First-principles data

With r2SCAN, we obtain for HfW3C4 (P-1, triclinic) an electronic DOS in a window of about ±0.4 eV centered on the Fermi energy of 0.338 states/eV per atom.
With r2SCAN+D3(BJ)-ATM, we obtain for a Te_As^{0} center in La2AsTe (R-3m, rhombohedral) (28-atom supercell) an electronic DOS in a window of about ±0.4 eV centered on the Fermi energy of 0.421 states/eV per atom.